{"formula": "SiH3SiH2 adsorbed on Co/Si-terminated CoSi(100) precovered with 0.6 iPr-dad per nm²", "case": "1.56 nm² cell, iPr-dad: 1,4-diisopropyl-1,4-diazabutadiene", "xc": "RPBE//rev-vdW-DF2", "remark": "the same calculation in rev-vdW-DF2 missed its lab check on clean surfaces", "formation energy referenced to gas-phase SiH4 and H2 [eV]": -1.47}
{"formula": "β-Si3N4(0001) with a mixed termination of 6.0 NH and 6.0 Cl per nm²", "case": "etch step (*N)2(*NH)SiCl + HF(g) + HF(g) → (*N)(*NH)SiClF + *NH + HF(g) (HF breaking the Si-N back bond (to *N), with a second HF as the proton's relay), 1.50 nm² cell", "xc": "r2SCAN+rVV10", "remark": "this method missed its lab check on barriers; a higher saddle may lie on the way; the saddle covers only a later part of the step", "E(TS) − E(adsorbed reactants) [eV]": 1.97, "ETS (relative to separated reactants) [eV]": 1.36}
{"formula": "gas-phase reaction Mo(CO)5 + HOSiH2OSiH2OH → MoH(OSiH2OSiH2OH)(CO)5", "case": "second reactant: a molecular model of a pair of neighbouring silanols; surface modeled: silica", "xc": "PW6B95-D3(BJ)//ωB97X-D3(BJ)", "remark": "not checked against measurements; the path may end in a higher isomer of the product", "ΔH of reaction at 298 K [kJ/mol]": -6.9}
{"formula": "α-cristobalite SiO2(101) with 4.9 single silanols per nm²", "case": "Ga atom (bonded to 3 C, and to O of the surface) of intact adsorbed Ga(iPr)3, coverage 0.61 per nm²", "xc": "r2SCAN on r2SCAN+rVV10 geometries", "Ga Bader charge (ground state) [e]": 1.27, "atoms-in-molecules (AIM) charge on Ga with the core vacancy present and its charge counted [e]": 1.50, "adsorbate Bader electron gain in the core-hole state (overstates charge transfer)": 0.09}
{"formula": "the reaction H2* → 2 H* on Ir(111) precovered with 5.8 I per nm²", "case": "1.03 nm² cell", "xc": "rev-vdW-DF2", "remark": "this method missed its lab check on clean surfaces' barriers; an adsorbed state may be short-lived; only a state on top of the layer, and a chemisorbed one may have been missed; no saddle, as the path falls straight to the products; the top lies below the separated reactants or products", "energy of the highest point on the proposed path relative to the adsorbed reactant [eV]": -0.04}
{"formula": "RuO3 adsorbed on Al/Ru-terminated RuAl(110)", "xc": "rev-vdW-DF2", "remark": "some starts fell apart, so it may be short-lived", "ΔZPE of adsorption [eV]": 0.02, "Bader net charge Q_ads [e]": -2.37, "ΔWF on adsorption, 1.01 nm² per adsorbate [eV]": 0.34, "largest harmonic frequency of the adsorbed species [1/cm]": 935}
{"formula": "a-InGaO (In:Ga = 2:1)", "case": "In atom (bonded to 5 O; 3.60 Å from the defect) at interstitial H (charge -1; as H on metal; nearest metals Ga at 1.6 Å, In at 2.1 Å, In at 2.6 Å, In at 3.2 Å and In at 3.5 Å)", "xc": "r2SCAN", "remark": "such values missed their lab check, which had only other elements; a learned potential made the glass; usually not the lowest form at this charge", "¹¹⁵In NQCC (C_Q) [MHz]": 309, "asymmetry ηQ of the quadrupole coupling tensor": 0.84}
{"formula": "a-InGaO (In:Ga = 1:1)", "case": "H atom (of a hydroxyl; nearest O at 1.002 and 1.54 Å; its O has Ga at 1.94 Å (which has 6 O), In at 2.09 Å (4 O)) at interstitial H (charge -1; as a hydroxyl; nearest metals Ga at 2.3 Å, In at 2.6 Å, In at 2.7 Å, Ga at 2.7 Å and Ga at 2.7 Å)", "xc": "LAK on r2SCAN geometries", "remark": "such values missed their lab check, which had only other elements; a learned potential made the glass; metals trap two of the electrons, and in HSE06 such forms are almost never as stable as charge +1; includes a lasting rearrangement of the glass", "quadrupolar coupling C_Q(²H) [MHz]": 0.178, "asymmetry ηQ of the quadrupole coupling tensor": 0.17}
{"formula": "NF3 adsorbed on hydroxylated bixbyite In2O3(111), with 3.4 bridging OH per nm²", "case": "coverage 0.56 per nm², reacted: split into NO (with O from the surface, on O) and 3 × F (on In), 3 F-N bonds opened", "xc": "RPBE-D3//r2SCAN+rVV10", "remark": "not checked against measurements; other products may be lower", "ΔE_ads, reactive, from the gas phase (exothermic < 0) [eV]": -4.66}
{"formula": "amorphous In-Ga-Zn oxide (In:Ga:Zn = 1:1:2)", "case": "O atom (neighbours Ga at 1.87 Å (which has 4 O), Zn at 1.90 Å (3 O), In at 2.25 Å (6 O); 3.27 Å from the defect) at an O vacancy holding one H (charge 0; as H on metal; the missing O was bonded to 1 In, 1 Ga and 2 Zn; nearest metals In at 1.6 Å, Zn at 2.3 Å, Zn at 2.4 Å, Ga at 2.4 Å and Ga at 3.5 Å)", "xc": "r2SCAN", "remark": "not checked against measurements; a learned potential made the glass; this form is never the stable one in HSE06", "oxygen-17 isotropic hyperfine coupling (HFC) [MHz]": -27.9, "principal ¹⁷O HFCC (smallest in magnitude) [MHz]": -16.1, "intermediate-magnitude ¹⁷O A-tensor principal component [MHz]": -16.2, "oxygen-17 principal hyperfine parameter A of largest magnitude [MHz]": -51.5}
{"formula": "GdScO3 perovskite", "case": "(111) film at 0% biaxial strain, space group P21/c, pseudocubic axes a ≤ b ≤ c, single domain at 0 K and fixed strain", "xc": "r2SCAN+rVV10 with PBEsol's Born charges and ε∞", "remark": "not checked against measurements; functionals give different space groups", "average total (electronic + ionic) dielectric constant": 27.8, "out-of-plane static κ": 25.9, "static dielectric tensor component εaa": 31.5, "b-axis static dielectric constant": 26.0, "static relative permittivity along the c axis": 26.0}
{"formula": "trigonal Al3Pt2", "sg": "P-3m1", "case": "free-standing [0001] NW (diameter 1.25 nm), 40 atoms per repeat, as Al24Pt16, 300 K, current along the wire", "xc": "PBEsol + non-self-consistent spin-orbit coupling on rescaled r2SCAN geometries", "remark": "not checked against measurements", "ballistic conductance at E − EF = -0.2 eV [G₀]": 6.94, "ballistic conductance at E − EF = -0.1 eV [G₀]": 6.93, "ballistic conductance at E − EF = +0.1 eV [G₀]": 6.50, "ballistic conductance at E − EF = +0.2 eV [G₀]": 6.49}